Calculated properties

ZnNa2Rb2P2 in R-3m (gap: HSE06, wavelength: 589, thickness: 500) was studied in r2SCAN with independent particles and HSE06's gap, at 589 nm, where its n at 589 nm equals 2.67 and its birefringence (λ = 589 nm) equals 0.599.
TlAsSe2 in Cm (gap: HSE06, wavelength: 589, thickness: 500) was studied in r2SCAN with independent particles and HSE06's gap, at 589 nm, where its n at 589 nm equals 4.80 and its birefringence (λ = 589 nm) equals 1.111.